compound; space group; system; functional; remark; ⟨τph-def⁻¹⟩ at 2 THz (IFC perturbation only) [ns⁻¹]; ⟨τph-def⁻¹⟩ at 3 THz (IFC perturbation only) [ns⁻¹]; ⟨τph-def⁻¹⟩ at 4 THz (IFC perturbation only) [ns⁻¹]; ⟨τph-def⁻¹⟩ at 6 THz (IFC perturbation only) [ns⁻¹]; ⟨τph-def⁻¹⟩ at 8 THz (IFC perturbation only) [ns⁻¹]; ⟨τph-def⁻¹⟩ at 12 THz (IFC perturbation only) [ns⁻¹]
4H-SiC; P63mc; B on C's site, 4H polytype, quasi-cubic (k) C site, neutral, 1 unpaired electron, 1e20 defects/cm³; PBEsol (partly with r2SCAN force constants) + T-matrix and Boltzmann transport; "the same calculation in r2SCAN missed its lab check; leaves out scattering by the defect's spin or reorientation; rough, as its electronic state depends on the k-points; the force constants are rough; sensitive to a small gap between the defect's levels"; 0.45; 2.3; 7.9; 48; 79; 65